DFT results

AlBr2I at Al-terminated ZrAl3(110) (D0₂₃ phase) by rev-vdW-DF2 -> minimum adsorbate–surface Al–Zr distance 2.79 Å, shortest bond between an Al atom of the adsorbate and an Al atom of the surface 2.83 Å, minimum adsorbate–surface Br–Al distance 2.52 Å, minimum adsorbate–surface I–Al distance 2.92 Å, max. Al-Br bond length (adsorbate) 2.62 Å, d(Al–I) in the adsorbate 2.71 Å
aqueous H3PO4 etching step breaking the Hf-N bond of Hf(NH2)3-NHHf(NH2)3 (cluster model of nitrogen-rich hafnium nitride), explicit solvation by 3 further H2O, 1 mol dm⁻³ etchant, mechanism in which the metal first coordinates the new ligand by ωB97M-V/C-PCM//B3LYP-D4 (remark: this method missed its lab check; the metal has fewer neighbors than in many solids, so may react far more easily than its film; the metal may hold too few waters; ωB97M-V's barriers on metals are below measured ones; forms with a further bridge, which can be much lower, were left out) -> Gibbs free energy barrier at 25 °C (largest rise from the reactants or any preceding minimum, including off-path minima) 81.6 kJ mol⁻¹, decadic logarithm of the Eyring–Polanyi rate per bond in s⁻¹ at 25 °C with etchant at 1 mol dm⁻³ -1.5